Within RPBE on r2SCAN geometries, Zn incorporated on the Mo sublattice (Zn_Mo) in Mo₂C [Pbcn] (remark: not checked against measurements) is found to have a dissolution energy of Zn with elemental bulk Zn and Mo as reference states of 1.65 eV.
Vacancy-mediated migration of Mo in RhSi [Pnma] (substitutional on the Rh site, paired with a Rh vacancy, b < a < c setting) was studied in r²SCAN, where its q_Bader(Mo) at the transition state equals 0.31 e, its m_Mo at the TS equals 0 Bohr magnetons, its V_rel (saddle point) equals 3.5 Å³, its d_min(Mo-Si) at the TS equals 2.44 angstrom and its d_min(Mo-Rh) at the TS equals 2.92 angstrom.
F on O's site next to Y on Zr's site in ZrSiO4 [I41/amd] (charge +1, spin 1/2, about C1 symmetry, nucleus: F with 1 Si at 1.66 Å, 1 Y at 2.34 Å and 1 Zr at 2.57 Å, part of the defect, 3.02 Å from the atom with the most spin) was studied in HSE06, where its integrated spin magnetization in the atom's Voronoi volume equals 0.001 electrons and its p-orbital spin population in the atom's PAW sphere equals 0.001 electrons.
the elementary step SiH₃CH₃(ads) → SiH₂CH₃(ads) + H(ads) on PF₃-precovered (2.9 nm⁻²) δ-Ni₂Si(100) with Ni termination, indexed in the b < a < c setting (1.05 nm² surface supercell) was studied in harmonic transition-state theory on optB88-vdW//rev-vdW-DF2 (remark: the same calculation in rev-vdW-DF2 missed its lab check on clean surfaces' barriers; the layer rearranges into a higher form than its reference, and a lower one may exist), where its log10 of the reverse rate coefficient in s⁻¹ per surface site at 300 °C, for unit coverages of the reacting species equals 8.0 and its decadic logarithm of the reactive sticking coefficient at 300 °C in the absence of blocking by the layer equals 0.0.
Nb on Zr's site next to Si on Zr's site in monoclinic ZrO2 [P21/c] (in its lowest form at each charge) was studied in r²SCAN (remark: the supercell may bias an open shell's anisotropy; not checked against measurements), where its biaxial strain coefficient of the formation energy, (001) plane, tensile strain positive, charge state q = 0 equals 161 meV/% and its strain coefficient of the formation energy for uniaxial stress along [100], tension positive, charge state q = 0 equals -46 meV/%.
B at an interstitial site (Bᵢ) in Aurivillius-phase Ta₂Bi₂SrO₉ [Cmc2₁] was studied in r2SCAN with HSE06 band edges (remark: a lower state may be missing; the host's gap is unsure), where its trap level E_t − E_v (3+/+) equals 3.54 eV and its trap depth E_c − E_t (3+/+) equals 0.22 eV.
Within PBE0-D3(BJ)//ωB97X-D3(BJ), the gas-phase protolysis MoH2Cp2 + (CH3)2NNH2 → MoH(CH3N(CH3)NH)Cp2 + H2 (remark: the same calculation in ωB97M-V missed its lab check on activation energies) is found to have an enthalpic barrier at 298 K from infinitely separated reactants along the singlet reaction path of 250.1 kJ/mol.
Within HSE06, a F–F defect pair (F_O–F_O) in cubic Y₂O₃ (defect charge -1, electron spin 1/2, point symmetry ~C1) is found to have an integrated spin density summed over all F sites of 0.00 electrons, an integrated spin density summed over all O sites of 0.35 electrons and an integrated spin density summed over all Y sites of 0.65 electrons.
Within HISS, C_O with added H near the a-Al₂O₃/a-In₃GaZn₂O₈ interface (within non-crystalline Al₂O₃, 0.3 Å from interface no. 1) (remark: one site in one model; one charge is only metastable; includes a wider rearrangement of the stack; its depth differs with its charge; the same calculation in HSE06 missed its lab check) is found to have a (+3/+2) charge transition level above the VBM of amorphous In₃GaZn₂O₈ of 4.62 eV.
An O atom (bonded to 4 Zn; 2.90 Å from the defect) at an O vacancy holding two H (charge 0; as two H on metals; the missing O was bonded to 1 Ga and 3 Zn; nearest metals Zn at 2.0 Å, Ga at 2.2 Å, Zn at 2.3 Å, Zn at 2.3 Å and Ga at 3.3 Å) in amorphous Ga-Zn oxide (Ga:Zn = 1:2) was studied in LAK on r2SCAN geometries (remark: such values missed their lab check; a learned potential made the glass), where its NQCC C_Q for ¹⁷O equals 2.30 MHz.
an O vacancy with added N near the interface of amorphous SiO2 on amorphous InGaZnO4 (6.4 Å into the amorphous InGaZnO4 from interface 1) was studied in HISS (remark: one site in one model; a nearby site is lower; a lower state of another sort isn't counted; a lower structure may be missing; the defect moves or rebonds away from this site; includes a wider rearrangement of the stack; an unsure charge correction; not checked against measurements), where its reaction energy of passivation with N₂ as the atomic reservoir, E_F at midgap of amorphous InGaZnO₄ (negative if exothermic) equals -1.17 eV and its ΔE_pass for NH₃ → passivated defect + 3/2 H₂, E_F at midgap of a-InGaZnO₄ (negative = exothermic) equals 0.05 eV.
Within PBEsol on r2SCAN geometries, vacancy-mediated migration of Fe in Ni₃Si [Pm3̄m] (on the Ni sublattice, in a pair with one Ni vacancy) (remark: the same calculation in r2SCAN missed its lab check; an upper bound) is found to have an activation energy of diffusion at a fixed vacancy concentration of 1.09 eV.
Within RPBE on rescaled r2SCAN geometries, the Mn-H pair (Mn on Co's site and interstitial H) in Co [Fm3̄m] (108-site cell, d_pair = 3.95 Å, 1 host neighbor in common, CN(H–Co) = 6) (remark: not checked against measurements) is found to have a pair binding energy (positive when binding is favorable) of -0.003 eV.
Within r²SCAN, the recoil ejection of H from the surface of Si(110) with one H on every top Si atom and 4.8 per nm² of further H added (H recoil perpendicular to and away from the surface, outermost site, 1 H–Si surface bond, cell area 1.25 nm², 0 K) (remark: Bader's method divides the host's own bonds unreliably) is found to have an avg. Bader charge (bonded Si neighbors, pre-kick) of 1.96 e.
the reactant complex of the gas-phase ligand exchange Cu(acac)2 + SiH(CH3)3 → CuH(acac) + Si(CH3)3(OC(CH3)(CHC(CH3)(O))) (doublet; acac: acetylacetonate) was studied in ωB97X-D3(BJ), where its d(Si–O) for the bond formed by the reaction equals 3.68 angstrom and its Si-O MBO (bond formed on reaction) equals 0.00.
the gas-phase dissociation ZnEt(NiPr2)⁺ → ZnEt + NiPr2⁺ (rearranged) was studied in ωB97M-V//ωB97X-D3(BJ) (remark: not checked against measurements), where its reaction energy for dissociation at 0 K equals 0.66 eV.
Within PBEsol, the band of the wag of NH2 bonded to two Hf (2 modes per cell) at the reacting site after the step N-H* + HfCl4 → N-HfCl3* + HCl on aminated m-HfO₂(001) (bridging NH₂: 3.8 nm⁻², bridging OH: 3.8 nm⁻²) (1.1 nm² supercell) (remark: not checked against measurements; the product may have lower forms; rough, from few k-points) is found to have a sum of the two in-plane components of the infrared intensity per cell of 570 km/mol.
Within HSE06, P incorporated on the O sublattice (P_O) in HfSiO₄ [I4₁/amd] (remark: not checked against measurements) is found to have a highest stable charge state of 7 e.
Within DD-r2SCAN, Cu incorporated on the Si sublattice (Cu_Si) in zinc-blende Si₀.₅Ge₀.₅ (ordered-alloy cell, N↑ − N↓ equivalent to 1 μB with defect charge -2 and 0 μB with defect charge -3) is found to have a trap level E_t − E_v (2-/3-) of 1.03 eV and a trap depth E_c − E_t (2-/3-) of 0.07 eV.
Within r2SCAN+rVV10//rev-vdW-DF2, the reaction Ru(acac)* + H* → Ru* + Hacac* on Al/Ru-terminated RuAl(110) (Hacac: acetylacetone (enol), acac: acetylacetonate) (remark: this method puts whole depositions too far uphill; the slab's lower magnetic state isn't used) is found to have an energy change of the surface reaction, each species adsorbed on its own of 0.93 eV.
Mg incorporated on the Nb sublattice (Mg_Nb) in NbSi₂ [P6₂22] (Δμ_i ≤ 0 and vacancy E_f ≥ 0 as the only bounds on the rich limits, no limits from other compounds) was studied in optB86b-vdW on r2SCAN geometries (remark: not checked against measurements), where its dissolution energy of Mg from bulk Mg (Nb-rich) equals 2.72 eV and its dissolution energy of Mg from bulk Mg (Si-rich) equals 1.12 eV.
a wurtzite Al₀.₆₇Sc₀.₃₃N(0001) capacitor with short-circuited W(110) electrodes (8 cation planes thick, ordered alloy with zigzag chains of the rarer cation, bcc W strained to fit the film, abrupt single-domain model, with 2/3 N added for each outermost cation at its top interface, polarized away from the top interface, at the interface that the polarization points toward) was studied in r2SCAN+rVV10 (remark: not checked against measurements; an electrode reconstructed), where its areal density of N(film)–W(electrode) contacts equals 1.2 per nm², its shortest distance from a film nitrogen atom to an electrode tungsten atom equals 2.67 angstrom, its average N(film)–W(electrode) bond length equals 2.67 angstrom, its areal density of Al(film)–W(electrode) contacts equals 19.3 per nm², its shortest distance from a film aluminum atom to an electrode tungsten atom equals 2.74 angstrom and its average Al(film)–W(electrode) bond length equals 3.03 angstrom.
Within LAK on r2SCAN geometries, an In atom (with a share of the trapped electrons; neighbours O at 2.16, 2.16, 2.20 and 2.29 Å; nearest metal Ga at 2.91 Å; 1.46 Å from the defect) at an O vacancy (charge 0; the missing O was bonded to 2 In and 1 Ga; nearest metals In at 1.5 Å, In at 1.8 Å, Ga at 2.2 Å, In at 3.6 Å and Ga at 3.7 Å) in amorphous phase of In-Ga-Zn-O with 3:2:1 cation stoichiometry (remark: such values missed their lab check, which had only other elements; a learned potential made the glass; the structure isn't a minimum in HSE06) is found to have a ¹¹⁵In nuclear quadrupole coupling constant (C_Q) of 165 MHz and a quadrupolar asymmetry of 0.44.
Within r²SCAN, an ordered alloy with Si on 1 of 8 In sites in InP [F-43m] (neutral In7SiP8 cell of symmetry F-43m, in shear on (111) along [11-2], other stresses relaxed) is found to have an elastic strain energy per atom at a shear strain of 38.5% of 142.1 meV atom⁻¹ and an elastic strain energy per atom at a shear strain of 39.4% of 147.3 meV atom⁻¹.
Within r²SCAN, H at an interstitial site (Hᵢ) in ZnTe (in the q = -1 charge state) (remark: rough, as an atom is too loosely held to be harmonic) is found to have a k_stretch(H–Zn) for the 2 nearest Zn atoms of 3.8 eV/Å², a spring constant for stretching between hydrogen and the 3rd to 4th closest zinc atoms of -0.1 eV/Å², a k_stretch(H–Te) for the 4 nearest Te atoms of 1.0 eV/Å², a H–Te stretching force constant for the 5th nearest Te atom of 0.3 eV/Å² and a H–Te stretching force constant for the 6th nearest Te atom of 1.3 eV/Å².
Within r²SCAN, P diffusion along the coincidence interface of Mo(110) with Ti-terminated TiN(111) (matched at 14:13 surface cells, rotated by 0.8°, TiN strained by 0.2% and -2.7%) (remark: this method missed its lab check; an idealized interface) is found to have a Q along [1̄11] (formation + migration) of 3.45 eV, a Q along [11̄2] (formation + migration) of 3.45 eV, a change in diffusion activation energy from bulk to boundary (direction of lowest activation energy) of -0.59 eV and an effective boundary activation energy with segregation, Q_gb + E_seg, minus the bulk activation energy (lowest-Q direction) of -1.49 eV.
Within LAK on r2SCAN geometries, an O atom (bonded to 2 In and 1 Zn at 1.87 to 2.10 Å) in amorphous InGaZnO₄ generated with a cooling rate of 3 K/ps (sample 6, generated by quenching, no defect introduced) (remark: such values missed their lab check; a learned potential made the glass) is found to have a NQCC C_Q for ¹⁷O of 3.22 MHz.
Within r²SCAN, Hf₀.₅Zr₀.₅O₂:Y (Pca2₁, 12.5% cation-site substitution, 3.12% of O sites vacant for charge balance) (coherent with the (111) plane of the polar phase at 0% biaxial strain, in its own most stable orientation, one SQS supercell (Hf₁₄Zr₁₄Y₄O₆₂)) (remark: not checked against measurements) is found to have a film energy relative to the polar orthorhombic phase (Pca2_1) film of 0.0 meV per formula unit.
A vacancy–vacancy defect pair (v_O–v_O) in β-Ga₂O₃ (charge +1, spin 1/2, on the O site with 3 Ga at a mean 1.91 Å and the O site with 3 Ga at a mean 1.87 Å, about C1 symmetry, nucleus: Ga with 5 O at 1.90 to 2.03 Å, 3.57 Å from the atom with the most spin) was studied in r2SCAN on HSE06 geometries (remark: this charge is never the stable one; the isotropic part lacks core polarization; in a test radical the isotropic part was over 25% off the all-electron value), where its Fermi contact term for ⁶⁹Ga equals 208 MHz and its Ga-69 dipolar hyperfine constant A_dip (A∥ = A_iso + 2A_dip) equals 11.5 MHz.
Within HSE06 on r2SCAN geometries, an O atom (bonded to 4 In; 2.99 Å from the defect) (the lower in coupling of 2 such) at an O vacancy with one H 2.8 Å away (charge -1; as H on metal; the missing O was bonded to 2 In and 1 Zn; the metals nearest to the vacant site are In at 1.8 Å, Zn at 1.9 Å, In at 2.5 Å, Zn at 2.7 Å and In at 3.6 Å) in amorphous InZnO_x (In/Zn = 5/1) (remark: such values missed their lab check; a learned potential made the glass; it may ionize in a larger cell; metals trap two of the electrons, and in HSE06 such forms are almost never as stable as charge +1) is found to have a NQCC C_Q for ¹⁷O of -1.92 MHz.
Interstitial H at the As core of the 90° Shockley partial in AlAs [F4̄3m] (Burgers vector 1/6⟨112⟩, line along ⟨110⟩, glide plane (111), core structure: glide set, with the double-period reconstruction, one defect per 16.1 Å of line) was studied in r²SCAN (remark: this method missed its lab check in Si; includes the potential of a charged line, which depends on the cell), where its binding energy to the dislocation in charge state -1 (positive = attractive) equals 1.32 eV and its binding energy to the dislocation in charge state +1 (positive = attractive) equals 0.04 eV.
Within r2SCAN on PBEsol geometries, antisite disorder in Al2Sc [Fd-3m] (long-range order parameter 0.01, where 1 is ordered and 0 random) (remark: the lattice partly rebuilt itself on relaxing; a cell changed shape, which a film might not allow) is found to have a density of states at the Fermi level of 0.59 states/(eV atom) and a per-atom energy increase over the pristine crystal of 0.288 eV per atom.